First-principles data

Sn4RuBa (No. 140) by r2SCAN → Drude plasma energy ħΩ_p 1.64 eV, root-mean-square Fermi velocity 3.81 ×10⁵ m/s, product of electrical resistivity ρ and carrier mean free path λ 73.2 ×10⁻¹⁶ Ω m², lowest free-carrier plasma energy 1.55 eV, largest intraband plasma frequency 1.79 eV, resistivity × MFP along the best axis 63.0 ×10⁻¹⁶ Ω m²
Cs2PtI4 (I4/mmm) by r2SCAN+rVV10 → energy offset between the first and second valence bands 0.04 eV